Q: What does r²SCAN+rVV10 give for Y5Si2Sb2 [Cmce]?
A: The mean Bader basin volume (Y) is 17.1 Å³, the mean Bader basin volume (Si) is 31.7 Å³ and the mean Bader basin volume (Sb) is 41.7 Å³.

Task: estimate the r²SCAN+rVV10 result for monoclinic KAgYCl₅ [C2/c].
Answer: mean Bader basin volume (K) 22.3 Å³, mean Bader basin volume (Ag) 23.9 Å³, mean Bader basin volume (Y) 13.9 Å³ and mean Bader basin volume (Cl) 33.4 Å³

Q: What does r2SCAN give for monoclinic VW₃P₈ [Cm]?
A: The mean Bader basin volume (V) is 8.8 Å³, the mean Bader basin volume (W) is 13.1 Å³ and the mean Bader basin volume (P) is 15.7 Å³.

Task: estimate the r²SCAN+U+rVV10 result for triclinic MgCoCl₄·8H₂O [P1̄].
Answer: mean Bader basin volume (Mg) 4.6 Å³, mean Bader basin volume (Co) 10.0 Å³, mean Bader basin volume (O) 17.2 Å³, mean Bader basin volume (H) 2.1 Å³ and mean Bader basin volume (Cl) 29.8 Å³

Q: What does r²SCAN+rVV10 give for trigonal Nb₃TeI₄Cl₃ [P3m1]?
A: The mean Bader basin volume (Nb) is 14.8 Å³, the mean Bader basin volume (Te) is 34.7 Å³, the mean Bader basin volume (I) is 39.4 Å³ and the mean Bader basin volume (Cl) is 28.5 Å³.

Q: What does r2SCAN give for tetragonal Sc₅AgAu₄ [P4/mmm]?
A: The mean Bader basin volume (Sc) is 11.2 Å³, the mean Bader basin volume (Ag) is 26.8 Å³ and the mean Bader basin volume (Au) is 28.0 Å³.

Q: What does r2SCAN give for monoclinic AgAu₈Ge₂ [C2/m]?
A: The mean Bader basin volume (Ag) is 15.4 Å³, the mean Bader basin volume (Au) is 19.2 Å³ and the mean Bader basin volume (Ge) is 15.9 Å³.

Task: estimate the r2SCAN result for Y2Ni4AuAs3 [P-4m2].
Answer: mean Bader basin volume (Y) 15.0 Å³, mean Bader basin volume (Ni) 13.3 Å³, mean Bader basin volume (Au) 20.5 Å³ and mean Bader basin volume (As) 19.2 Å³

Task: estimate the r²SCAN+rVV10 result for rhombohedral Ac₂IrBr [R3̄m].
Answer: mean Bader basin volume (Ac) 28.5 Å³, mean Bader basin volume (Ir) 35.5 Å³ and mean Bader basin volume (Br) 38.9 Å³

Q: What does r2SCAN give for hexagonal Ti₆SiTe₂ [P6̄2m]?
A: The mean Bader basin volume (Ti) is 12.8 Å³, the mean Bader basin volume (Si) is 23.1 Å³ and the mean Bader basin volume (Te) is 30.1 Å³.

Q: What does r²SCAN+U give for Ca2CuTcO6 [P21/c]?
A: The mean Bader basin volume (Ca) is 11.2 Å³, the mean Bader basin volume (Cu) is 9.1 Å³, the mean Bader basin volume (Tc) is 8.8 Å³ and the mean Bader basin volume (O) is 12.4 Å³.

Task: estimate the r2SCAN result for Y3PtIn3Si2 [P-62m].
Answer: mean Bader basin volume (Y) 16.4 Å³, mean Bader basin volume (Pt) 26.0 Å³, mean Bader basin volume (In) 21.7 Å³ and mean Bader basin volume (Si) 27.3 Å³

Q: What does r2SCAN give for Y2Co2Zn [P4/mbm]?
A: The mean Bader basin volume (Y) is 16.1 Å³, the mean Bader basin volume (Co) is 20.1 Å³ and the mean Bader basin volume (Zn) is 22.5 Å³.

Q: What does r²SCAN+rVV10 give for triclinic C₂₁H₂₈N₂O₆ [P1]?
A: The mean Bader basin volume (C) is 8.6 Å³, the mean Bader basin volume (H) is 6.0 Å³, the mean Bader basin volume (O) is 14.7 Å³ and the mean Bader basin volume (N) is 19.5 Å³.

Q: What does r2SCAN give for ZrTaFe2 [P4/mmm]?
A: The mean Bader basin volume (Zr) is 14.2 Å³, the mean Bader basin volume (Ta) is 15.0 Å³ and the mean Bader basin volume (Fe) is 15.8 Å³.

Q: What does r2SCAN give for Y3Co4Ga2 [C2/m]?
A: The mean Bader basin volume (Y) is 16.9 Å³, the mean Bader basin volume (Co) is 18.4 Å³ and the mean Bader basin volume (Ga) is 20.1 Å³.